DFT results

crystal; symmetry; theory; elastic constant C44 [GPa]; Poisson's ratio (Hill average); longitudinal speed of sound in a polycrystal [km/s]; transverse speed of sound in a polycrystal [km/s]; elastic Debye temperature [K]
ordered Sr0.375Ca0.625; R-3m; MACE-MPA-0 (machine-learned potential); 4.51; 0.349; 3.265; 1.574; 145.9